Calculated properties

Formula & Space group & System & observed & Theory & Remark & Result \\
\hline
Kr (krypton) & P6$_3$/mmc & - & Kr (solid, Fm-3m): exciton binding energy 1.53 eV (depends on the exciton model applied), refractive index 1.367 (at 589 nm, 67 K) & HSE06+BSE & - & E$_b$ (lowest direct exciton) 2.017 eV; E$_{opt}$ (first bright exciton) 6.630 eV; n at 589 nm including e–h interaction 1.463 \\
V2GeO6 & C2/m & spins ferromagnetic & - & r²SCAN & - & electronic density of states near the Fermi level (within about 0.4 eV) 0.354 states/eV per atom; spin polarisation near the Fermi level 99.89 %; highest spin moment of any atom 1.038 μ_B \\
Co2 Ga1 Hf2 In1 Ir2 & P$\bar{4}$m2 & 67% unlike-species pairs, P$\bar{4}$m2 ordering & - & r²SCAN & doubtful: it includes the strain energy of another functional's geometry & energy relative to the P$\bar{4}$m2 ordering with 100% unlike pairs 153.1 meV per atom \\
Ta2 W5 & R$\bar{3}$m & - & - & GGA-PBEsol & without LO-TO splitting & maximum zone-center phonon frequency (no LO-TO splitting) 204 cm⁻¹ \\
GdLiS2 & R-3m & on the lattice of GdInS2 & - & GGA-PBEsol & - & average nearest-neighbour interatomic distance 2.868 Å; average Li-site bond length (6 nearest neighbors) 3.087 Å \\
β-beryllium monoxide & - & under biaxial strain of -1% in the (001) plane & unstrained BeO (bromellite, P63mc): highest zone-centre phonon 1097 cm⁻¹ (Raman) & Tersoff (force field) & without LO-TO splitting & maximum zone-center phonon frequency (no LO-TO splitting) 2059 cm⁻¹ \\
Nb5 Pd1 & Cmmm & - & - & GGA-PBEsol & - & electronic density of states near the Fermi level (within about 0.2 eV) 0.830 states/eV per atom \\
Ag1 Cl4 Co1 Tl1 & I$\bar{4}$ & parallel magnetic moments & - & r²SCAN & - & calculated E$_g$ 1.82 eV \\
Li3 Mg1 Ru4 Zn4 & Cm & - & - & r²SCAN & - & formation energy from the elements 0.02 eV/atom \\
Ba1 Ni1 O2 & Cmcm & under biaxial strain of +2.4% in the (100) plane & - & LDA & doubtful & directionally averaged hole effective mass (harmonic mean) 1.535 m₀ \\
Rh2Pt5 & C2/m & +2% uniaxial strain along [100], other dimensions held & - & LDA (VWN) & - & electronic density of states near the Fermi level (within about 0.2 eV) 1.918 states/eV per atom \\
Sb1 Se2 & P$\bar{3}$m1 & - & - & rev-vdW-DF2 & - & electronic density of states near the Fermi level (within about 0.2 eV) 0.605 states/eV per atom; ⟨v$_F$⟩ 5.389 10⁵ m/s; total-energy difference E − E_C2/m 54.53 meV per atom \\
Ag1 Ca1 Te2 & P4/mmm & - & - & r²SCAN & - & formation energy from the elements -0.87 eV/atom \\
Cr1 P2 Se6 & R3 & under biaxial strain of -3% in the (0001) plane & - & r²SCAN+rVV10 & - & lattice parameter a 5.973 Å; c-axis length 20.28 Å; D$_{calc}$ 4.674 g/cc; average nearest-neighbour interatomic distance 2.224 Å; shortest center-to-vertex distance in the P coordination polyhedron 2.187 Å; distance from P to its farthest first-shell neighbor 2.192 Å \\
L10 TiRh & - & +3% uniaxial deformation along [001], cell otherwise fixed & - & rSCAN & - & ⟨v$_F$⟩ 3.561 10⁵ m/s \\
C4 Hf5 P1 & Immm & - & - & GGA-PBEsol & - & K$_0$ 219 GPa \\
Co1 Sn1 & Pm$\bar{3}$m & at the lattice parameters of CoAl & - & LDA & doubtful & highest spin moment of any atom 0.000 μ_B \\
Mg7 S2 Se2 Te3 & R3m & -2.25% (11$\bar{2}$0) biaxial strain, out-of-plane dimension fixed & - & r²SCAN & - & E$_{strained}$ − E$_{unstrained}$ 9.913 meV per atom; average in-plane stress (σ$_{xx}$ + σ$_{yy}$)/2 (tensile > 0) -2.581 GPa \\
As2 Ba1 Cr1 Cu1 & I$\bar{4}$m2 & magnetic ordering: 120° spiral & - & r²SCAN & - & magnetic moment 0.00 μB/atom \\
TiIrCuIn & F-43m & +1.6% biaxial strain in the (111) plane & - & MACE-MPA-0 (machine-learned potential) & - & E$_{strained}$ − E$_{unstrained}$ 6.134 meV per atom; average in-plane stress (σ$_{xx}$ + σ$_{yy}$)/2 (tensile > 0) 3.854 GPa \\
CuAlTe2 & Pmn21 & - & - & r²SCAN & - & volume 27.6 Å^3/atom \\
K1 Li1 O2 Zn1 & C2/m & [001] axis strained uniaxially by +3.6% & - & r²SCAN & - & E$_{strained}$ − E$_{unstrained}$ 5.220 meV per atom; uniaxial stress σ (positive in tension) 3.748 GPa \\
Ga6 Np1 & P4/mmm & - & - & GGA-PBEsol & - & volume 28.5 Å^3/atom \\
O1 Sn2 Zr2 & P4/mmm & - & - & HSE06 & - & calculated E$_g$ 0.00 eV \\